## non-crystalline Al₂O₃ with 7.2 surface OH groups per square nanometer, MoOCl4 adsorbed on a full inhibitor layer of bis(dimethylamino)dimethylsilane (bound by SiMe2(NMe2)2 + H* → SiC4H12N* + C2H7N; 1.8 per nm²), less one molecule per cell,, surface cell area 1.11 nm²
r²SCAN+rVV10 results
remark: one patch of a glass that a learned potential made; the slab has a lower form
d(Cl_ads–H_surf), shortest: 2.28 Å
d(O_ads–Al_surf), shortest: 2.00 Å
vertical position of the precursor's Mo atom relative to the topmost non-hydrogen atom of the unperturbed layer, positive above: -0.6 Å
adsorbate net charge from Bader analysis: -0.78 e